DFT results

formula & system & method & remark & relative enthalpy ΔH at 298 K (isolated reactants taken as zero) [kJ/mol] \\
\hline
reactant-side complex (gas-phase protolysis, Al(C$_{2}$H$_{5}$)(CH$_{3}$O)$_{2}$ + CH$_{3}$OH → Al(CH$_{3}$O)$_{3}$ + C$_{2}$H$_{6}$) & spin-zero state & PBE0-D3(BJ)//ωB97X-D3(BJ) & not checked against measurements & -87.6 \\
pre-reaction complex of the gas-phase protonolysis Sc(N(CH$_{3}$)$_{2}$)3 + N$_{2}$H$_{4}$ → Sc(N(CH$_{3}$)$_{2}$)2(NH$_{2}$NH) + HN(CH$_{3}$)$_{2}$ & spin-zero state & PW6B95-D3(BJ)//ωB97X-D3(BJ) & not checked against measurements & -108.3 \\
pre-reaction complex of the gas-phase ligand exchange WH$_{2}$(O)F$_{2}$ + BH$_{3}$ → WH$_{3}$(O)F + BH$_{2}$F & spin-zero state & PBE0-D3(BJ)//ωB97X-D3(BJ) & not checked against measurements & -106.3 \\
intermediate in the gas-phase ligand metathesis Pt(CH$_{2}$CHCH$_{2}$)$_{2}$ + GeH$_{4}$ → PtH(CH$_{2}$CHCH$_{2}$) + GeH$_{3}$CH$_{2}$CHCH$_{2}$ & singlet, containing the reactant's Pt–C bond and the product's Pt–H bond but no other reacting bond & PW6B95-D3(BJ)//ωB97X-D3(BJ) & not checked against measurements & -3.2 \\